First-principles data

* triclinic Nb4N4SO3 [P1, no. 1]: PBEsol energy of mixing from NbNO and NbNS in the P21/c structure 105.5 meV/atom